DFT results

zinc-blende BAs, Zn on B's site, in its lowest form at each charge; HSE (remark: not checked against measurements); relaxation volume in charge state -1 with the Fermi level at the valence band maximum: 14.5 Å3; defect relaxation volume in charge state -1 at E_F = E_CBM: 15.6 Å3; dE_f/dε_∥ ((001) biaxial strain, tension positive, charge state -1, E_F = E_VBM): -201 meV/%; formation energy change per unit tensile strain under [110] uniaxial stress, q = -1, E_F at the valence band maximum: -99 meV/%
cubic elemental rhodium in Fm-3m, under [211] uniaxial tensile stress; GGA-PBEsol; true stress at 1% elongation: 4.46 GPa; true stress at 2.5% elongation: 10.5 GPa; true stress at 5% elongation: 18.9 GPa; true stress at 7.5% elongation: 25.2 GPa
regular Hf–O bond near the a-HfO2/a-SiO2 interface (model 2), 0.9 Å into the amorphous HfO2 from interface 1, total charge 0, reaction: among the atoms of Hf-O + H2, a step that breaks Hf-O and H-H and forms Hf-O, Hf-H, Hf-O and O-H; r2SCAN+rVV10 + transition-state theory with a kT/h prefactor (remark: one path at one site in one model; a more direct path may be much lower; may include a change elsewhere in the stack; not checked against measurements); log10 of the ZPE-corrected forward rate constant in s⁻¹ at 125 °C: 5.3; log10 of the ZPE-corrected forward rate constant in s⁻¹ at 400 °C: 8.6
cubic ruthenium monoaluminide in Pm-3m, point defect Zr(Al), Δμ_i ≤ 0 and vacancy E_f ≥ 0 as the only bounds on the rich limits, no limits from other compounds; PBEsol on r2SCAN geometries (remark: not checked against measurements); Zr impurity formation energy in the Ru-rich limit, referenced to bulk Zr: -1.28 eV; Zr impurity formation energy in the Al-rich limit, referenced to bulk Zr: -0.02 eV
orthorhombic titanium monosilicide in Pnma, point defect Nb(Si); r²SCAN (remark: not checked against measurements); Nb impurity formation energy, referenced to bulk Nb and bulk Si: 3.36 eV
Si3N4 on the polar faces of Al0.25Ga0.75N, Ga atom (bonded to 3 N at 1.89 Å; 4.4 Å from the defect's centre; 1.0 Å into the Al0.25Ga0.75N from the interface at the metal face (0001) of Al0.25Ga0.75N) at interstitial H (charge +1; 1.8 Å into the amorphous Si3N4 from the interface at the metal face (0001) of Al0.25Ga0.75N) in a stack; r2SCAN ΔSCF on HSE06 geometries (remark: atoms' shifts narrowly missed their lab check; one small model of the interface; includes a wider rearrangement of the stack; a bond of the stack has broken); change in the same atom's Ga 2p binding energy on introducing the defect: 1.19 eV
4H-SiC(000-1), with one H on each top C atom, etch step (*Si)3CH + I(g) → (*Si)3C• + HI(g) (I• taking H), 0.98 nm² cell; r2SCAN+rVV10 (remark: not checked against measurements; on the hexagonally stacked one of this polytype's two terraces; the gas has taken charge in one state, which semilocal DFT tends to put too low; without the halogen atom's spin-orbit coupling); reactant adsorption energy before reaction (negative means binding): -0.69 eV
aluminium nitride, H(i)-O(N) pair, total magnetization (μB): 1 for q = +1, 0 for q = 0; HSE06 + one-dimensional multiphonon theory (remark: one charge is never the lowest (negative U); such values missed their lab check badly, and real capture can be far faster); direct nonradiative multiphonon hole capture cross section at T = 300 K, initial charge state 0: 1.9e-15 cm²; direct nonradiative multiphonon hole capture cross section at T = 150 K, initial charge state 0: 2.6e-15 cm²; direct nonradiative multiphonon hole capture cross section at T = 450 K, initial charge state 0: 1.6e-15 cm²; C_p (300 K, direct multiphonon capture, defect charge q = 0 before capture): 1.7e-08 cm³/s; activation energy of the hole capture cross section near 300 K for charge state 0: -0.01 eV
(0001) surface of β-Si3N4 bearing 6.0 NH2 and 6.0 NH per square nanometer, band of the twist of NH2 bonded to Hf and Si (mixed with the rock of NH2 bonded to Hf and Si; the 3rd highest in wavenumber of 3 such; one mode per cell) at the reacting site after the step N-H* + HfBr4 → N-HfBr3* + HBr, A_cell = 1.5 nm²; rev-vdW-DF2 (remark: not checked against measurements; the product may have lower forms; less sure, as it couples to atoms that were held); surface-normal component of the infrared intensity per cell: 1.1 km/mol
cubic ordered Mg0.125Zn0.875Se in F-43m, point defect H(Se), ordered alloy, 16e, local environment 3Zn+1Mg, average bond 2.47 Å; r2SCAN with HSE06 band edges (remark: this method missed its lab check); most positive stable charge state: 1 e; lower end of the stable charge-state range: -1 e
α-cristobalite SiO2(101) with a single-silanol surface concentration of 4.9 × 10¹⁴ cm⁻², reaction O-H* + SiH2Me2 → O-SiHMe2* + H2 (first ligand exchange), lateral cell size 1.63 nm²; r2SCAN+rVV10 (remark: this method missed its lab check on barriers); activation energy from the adsorbed state: 1.58 eV; E_TS relative to the separated reactants: 1.18 eV; E_a,rev (from adsorbed products): 2.45 eV; overall activation energy (maximum energy increase from any state to any later state, including desorption): 1.58 eV
α-quartz germanium(IV) oxide, Va(O)-Va(Ge) pair, charge +1, spin 1/2, about C1 symmetry, nucleus: Ge with 4 O at 1.74 to 1.77 Å, 1.77 Å from the atom with the most spin; DD-PBE0 on HSE06 geometries (remark: the isotropic part lacks core polarization); ⁷³Ge isotropic HF parameter a: 27.7 MHz; ⁷³Ge anisotropic hf coupling A_aniso (A∥ = A_iso + 2A_aniso): -0.67 MHz
free pair of neutral lanthanum and rhenium atoms, best candidate found for the electronic ground state; scalar-relativistic r2SCAN; ε_HOMO(R = 0.4 Å): -4.28 eV; ε_HOMO(R = 0.45 Å): -3.53 eV; ε_HOMO(R = 0.5 Å): -2.98 eV; ε_HOMO(R = 0.6 Å): -2.35 eV; ε_HOMO(R = 0.7 Å): -4.07 eV; ε_HOMO(R = 0.8 Å): -2.57 eV
In-Ga-O in the amorphous phase (In:Ga at. ratio 1:2), O atom (bonded to 2 In and 1 Ga; 2.62 Å from the defect) at an O vacancy holding one H (charge +1; as H on metal; the missing O was bonded to 1 In and 2 Ga; nearest metals Ga at 1.9 Å, In at 2.3 Å, Ga at 2.5 Å, Ga at 2.8 Å and Ga at 3.5 Å); r²SCAN (remark: such values missed their lab check; a learned potential made the glass); ¹⁷O quadrupolar coupling constant C_Q: 4.63 MHz; quadrupole asymmetry parameter η: 0.37
Ge-H oxidation of Ge(GeH3)(OH)2-H (Ge cluster model) by H2O2(aq), extra explicit H2O: 3, etchant: 1 mol/L, reaction type: multistep oxidation; PBE0-D3(BJ)/SMD//B3LYP-D4 (remark: this method missed its lab check; ωB97M-V's barriers for Ge and SiGe are far above those from measured etch rates); ΔG‡(25 °C, largest rise from reactants or any earlier minimum): 132.6 kJ/mol; lg(k/s⁻¹) per bond from Eyring theory at 25 °C and c(etchant) = 1 mol/L: -10.4
Hf_W substitutional defect in amorphous W4N, site-averaged; r²SCAN (remark: not checked against measurements; a learned potential made the glass); ΔE_sub, reference: bulk Hf, bulk W: -0.40 eV
otherwise bare GaN(10-10), reaction NH3(g) + CH3* → NH2* + CH4(g) (exchange with a surface group; the molecule's H atom bonds to the surface group's C atom, and the rest of the molecule stays on the surface) at a surface In atom next to N, H adsorbed on a neighbouring N atom, 1.32 nm² slab cell; rev-vdW-DF2//r2SCAN+rVV10 (remark: not checked against measurements); activation energy from the adsorbed state: 1.55 eV; transition state energy with respect to the isolated reactants: 0.08 eV; activation energy of the reverse reaction starting from the adsorbed products: 0.95 eV
H-terminated InN(0001)-(2×2) with N adatoms, reaction B(C2H5)3(g) + H* → B(C2H5)2* + C2H6(g) (exchange with a surface group; the molecule's C atom bonds to the surface group's H atom, and the rest of the molecule stays on the surface) at a surface N adatom, lateral cell area of 1.30 nm²; r2SCAN+rVV10; q_B(reacting N, TS): -1.60 e; q_B(reacting H, TS): 0.27 e; q_B(reacting B, TS): 2.03 e; q_B(reacting C, TS): -0.39 e
diamond (carbon), Si(C)-Mg(C) pair, charge -1, spin 1/2, about Cs symmetry, nucleus: Mg with 9 C at 1.80 to 2.22 Å and 1 Si at 2.22 Å, part of the defect, 1.8 Å from the atom with the most spin; DD-PBE0 on HSE06 geometries; e²qQ/h for ²⁵Mg: -16.7 MHz; local spin population from Voronoi analysis: 0.025 electrons
fluorinated rutile SnO2(110) (9.3 F/nm²), top Sn atom (originally bonded to 5 O and 1 F) carrying 1 DME (DME = 1,2-dimethoxyethane), A = 1.29 nm² per surface cell; r2SCAN+rVV10 (remark: a state may be metastable; sensitive to the slab's thickness); q_Bader(Sn): 2.59 e; combined Bader charge of the ligands: 0.15 e; outward movement of the Sn atom: 0.09 Å; bond length from the Sn atom to its nearest bonded surface atom: 2.02 Å; remaining back-bond count of the Sn atom to the surface: 5
HfZrO4 in Pc, C on O's site next to La on Hf's site, polar orthorhombic phase, Hf and Zr in alternate (001) planes, charge 0, spin 1/2, on the O site with 2 Hf and 2 Zr at a mean 2.19 Å, about C1 symmetry, nucleus: Zr with 7 O at 2.00 to 2.58 Å and 1 C at 2.15 Å, 2.15 Å from the atom with the most spin; PBEsol on HSE06 geometries (remark: this charge is never the stable one); local spin population from Voronoi analysis: 0.007 electrons
MgZnO2 (Pmc21) with Al on 3.12% of the Zn sites (6.6×10²⁰ cm⁻³), ordered alloy, periodic array of neutral dopants, at the undoped r2SCAN lattice, no spin-orbit coupling; LAK on r2SCAN geometries (remark: the same calculation in HSE06 missed its lab check); height of the Fermi level above the valence band top: 3.570 eV; increase in the optical gap ΔE_g,opt: 0.721 eV; optical effective mass of the conduction electrons: 0.442 m0; unscreened plasma frequency: 1.44 eV
gas-phase conversion of Sn(CH3O)2(CH3)2 to Sn(CH3O)3(CH3) via protonolysis by CH3OH with release of CH4; transition-state theory with Eckart tunneling on ωB97M-V//ωB97X-D3(BJ) (remark: this method missed its lab check on rates); base-10 logarithm of the high-pressure-limit probability of reaction per collision at 100 °C: -22.1; base-10 logarithm of the high-pressure-limit probability of reaction per collision at 200 °C: -18.7; base-10 logarithm of the high-pressure-limit probability of reaction per collision at 300 °C: -16.4; base-10 logarithm of the high-pressure-limit probability of reaction per collision at 400 °C: -14.7
tetragonal MoSi2(110) ∥ α-quartz SiO2(0001) (O-terminated) coincidence interface with Si on an Mo site, one antisite in an interface area of 1.59 nm², surface-cell ratio 9:7, relative rotation 19°, mismatch accommodated in SiO2 (4.4%, 4%); RPBE (remark: not checked against measurements; an idealized interface, with no sites tried inside the SiO2; the partner has distorted); lowest segregation energy, referenced to a substitutional site in bulk MoSi2 (negative values favour segregation): -5.71 eV
C2H2 on θ-CuAl2(101), Al/Cu termination; detailed balance with unit sticking on RPBE//rev-vdW-DF2 (remark: the same calculation in rev-vdW-DF2 missed its lab check on binding energies); log10 of the desorption rate constant in s⁻¹ at 200 °C: 2.2; log10 of the desorption rate constant in s⁻¹ at 300 °C: 4.7; log10 of the desorption rate constant in s⁻¹ at 400 °C: 6.5
the aqueous cleavage of the Si-Si bond of SiF3-SiH2F (a cluster model of silicon) by HF2⁻, 3 further explicit waters, etchant at 1 mol/L, associative path; ωB97M-V/C-PCM//B3LYP-D4 (remark: this method missed its lab check; the change with temperature is unreliable); lg(k/s⁻¹) per bond from Eyring theory at 80 °C and c(etchant) = 1 mol/L: 3.8
interstitial O near the interface of amorphous Al2O3 on amorphous In3GaZn2O8, 2.4 Å into the amorphous In3GaZn2O8 from interface 1, bonded to 2 Ga + 1 O at charge +2, bonded to 2 Ga + 1 Zn at charge -2; r²SCAN (remark: one site in one model; shallow levels aren't counted; the defect moves or rebonds away from this site; its depth differs with its charge); lowest-formation-energy charge state with the Fermi level at the valence band edge of amorphous In3GaZn2O8: 1 e; q(E_F = E_CBM), a-In3GaZn2O8: -2 e
a 3-atom Bi cluster on Ru(0001), with a full layer of H in fcc hollows, lowest heaped or upright form; r2SCAN+rVV10; min. d(Bi–Bi), intracluster: 2.90 Å; nearest-neighbour distance to surface H: 2.31 Å; net atomic charge summed over the cluster, Bader method: 0.64 e; Hirshfeld net spin population N↑ − N↓ of the cluster: 0.0 Bohr magnetons; adhesion energy from a single-point free-cluster reference at the supported geometry (positive if bound): 2.71 eV
N adatom on the Ir(111) surface with an initial Cl areal density of 7.8 nm⁻², lateral cell area: 1.03 nm²; RPBE//rev-vdW-DF2 (remark: the same calculation in rev-vdW-DF2 missed its lab check on clean surfaces; the layer rearranges into a higher form than its reference, and a lower one may exist; the search may have missed a lower arrangement of the layer); formation energy referenced to gas-phase NH3 and H2: 2.13 eV; E_ads − E_ads(clean surface), positive if weaker: 1.22 eV
hydroxylated hexagonal La2O3(0001), with 10.0 OH per nm², Cl atom (bonded to Mo; accepting an H bond from O) of intact adsorbed MoO2Cl2, coverage 0.83 per nm²; r2SCAN+rVV10 (remark: one of several forms of this termination; the surface is metastable, as it has a lower form; partly dissociated, with a bond stretched by over 18%; a bond of the surface opens); Cl–Mo bond length: 2.37 Å; accepted H-bond length (H···acceptor, O donor): 2.40 Å; height along the surface normal, measured from the adsorbate-free slab's topmost heavy atom: 2.8 Å
clean Si(001)-(2×1) capped with a single atomic layer of Sb, reaction In (adatom) + Sb (top layer) → In (top layer) + Sb (adatom) (an adatom's exchange into the top layer), lateral cell area of 2.36 nm²; RPBE//r2SCAN+rVV10 (remark: not checked against measurements; its electronic state is in doubt); ΔE‡_rev, largest rise from a minimum to a saddle: 0.22 eV
the aqueous cleavage of the Ta-O bond of TaO(OH)2-OTaO(OH)2 (a cluster model of Ta2O5) by oxalic acid, 3 further explicit waters, etchant at 1 mol/L, a path on which the metal first binds the new group; r2SCAN-D4/SMD//B3LYP-D4 (remark: this method missed its lab check; the metal has fewer neighbors than in many solids, so may react far more easily than its film; the metal may hold too few waters; ωB97M-V's barriers on metals are below measured ones; forms with a further bridge, which can be much lower, were left out); ΔG‡(25 °C, largest rise from reactants or any earlier minimum): 62.2 kJ/mol; lg(k/s⁻¹) per bond from Eyring theory at 25 °C and c(etchant) = 1 mol/L: 1.9